Computed values

According to PET-OMat-S (machine-learned potential), Ag on the Cd site (site 5 of 7) in Cd₇Se₆Te [R3m, rhombohedral] (substitution level 1/21) has a substitution energy E_sub of 1.4 eV.
According to DFT (r2SCAN), InGaAlP₃ [Cmc2₁, orthorhombic] (remark: doubtful) has an effective mass of electrons of 0.22 m_0.
At the DFT-LDA level, NbIr₅ [P2/m, monoclinic] shows an average DOS within approximately ±0.4 eV of the Fermi level of 0.695 states/eV per atom.
At the DFT (PBEsol) level, vanadium dioxide(R) shows an E_form of -2.5 eV per atom. Experiment gives it a formation enthalpy of -713 kJ/mol (tetragonal).
According to hybrid DFT (HSE06), Co on the Pt site (4-fold site) in Ba₂Pt₃CuGe₄ [C222, orthorhombic] (substitution level 1/9) has a substitution energy E_sub of 2.5 eV.
According to SCAN+rVV10, γ-tellurium dioxide has a calculated width of the largest electronic gap close to E_F of 3.350 eV and a calculated electronic gap between occupied and empty levels of 3.350 eV. Measurements on TeO2 (amorphous) find an optical gap of 3.79 eV (bulk glass).
According to DFT (r2SCAN), Ca2Bi2SbPO8 [Cm] has an E_form of -1.9 eV per atom.
At the WC level, Ga on the vanadium site in quadruple perovskite CaPd₃V₄O₁₂ (substitution level 1/8) (remark: doubtful: it includes the strain energy of another functional's geometry) shows a substitution energy E_sub of 2.3 eV.